V6MoGe (Cmmm) | r²SCAN | color coordinate L* 78 | a* value 1 | CIELAB b* 0.00 | CIELAB chroma C* 1
ZrZnInGa (Pmmm) | r²SCAN | color coordinate L* 81 | a* value -1 | CIELAB b* -1 | CIELAB chroma C* 2
Sr3YTe4 (Cmmm) | r²SCAN+rVV10 | color coordinate L* 46 | a* value 0.00 | CIELAB b* -12 | CIELAB chroma C* 12
BaCaAg2In2 (P-3m1) | r²SCAN | color coordinate L* 83 | a* value -5 | CIELAB b* 10 | CIELAB chroma C* 11
Sc2In3Ga3 (Pmmm) | r²SCAN | color coordinate L* 87 | a* value -2 | CIELAB b* 5 | CIELAB chroma C* 5
Ru2MnAl (P4/mmm) | r²SCAN | color coordinate L* 77 | a* value 2 | CIELAB b* 2 | CIELAB chroma C* 3
Sc3RhO (I4/mcm) | r²SCAN | color coordinate L* 70 | a* value -1 | CIELAB b* -8 | CIELAB chroma C* 8
Rh3As2 (P2_1/m) | r²SCAN | color coordinate L* 78 | a* value 1 | CIELAB b* 1 | CIELAB chroma C* 1
HfZrO (P2_1/c) | r²SCAN | color coordinate L* 74 | a* value 0.00 | CIELAB b* 0.00 | CIELAB chroma C* 0.00
MgCu4ZnAl2 (P4/mmm) | r²SCAN | color coordinate L* 83 | a* value -1 | CIELAB b* -4 | CIELAB chroma C* 4
Dy2Ru3Ge5 (Ibam) | r²SCAN | color coordinate L* 73 | a* value -2 | CIELAB b* 0.00 | CIELAB chroma C* 2
Sc3CuGa3Ge2 (P-62m) | r²SCAN | color coordinate L* 78 | a* value 3 | CIELAB b* -1 | CIELAB chroma C* 3
Sc4AsTe3 (I4/mmm) | r²SCAN | color coordinate L* 58 | a* value -4 | CIELAB b* -7 | CIELAB chroma C* 8
Y3Pd4Zn7 (C2/m) | r²SCAN | color coordinate L* 84 | a* value -1 | CIELAB b* 9 | CIELAB chroma C* 9
LaY2Cu (P4mm) | r²SCAN | color coordinate L* 78 | a* value 1 | CIELAB b* 3 | CIELAB chroma C* 3
Mg3Pd4Al7 (C2/m) | r²SCAN | color coordinate L* 86 | a* value 1 | CIELAB b* 2 | CIELAB chroma C* 2